[Sn(C₆H₄O₇)(H₂O)]2− in water (distorted seesaw, singlet, ligand bound by 1 alcohol O and 2 carboxyl O; ligand, in any protonation state: citrate) was studied in B3LYP-D4/C-PCM with no outer waters, where its interatomic distance between Sn and the ligand's alcohol O equals 2.078 Å, its smallest bond length r(Sn–O) to a ligand carboxyl group equals 2.198 Å, its maximum bond length d(Sn–O) to the ligand's carboxyl oxygen equals 2.322 Å and its tin–water bond length equals 2.710 Å.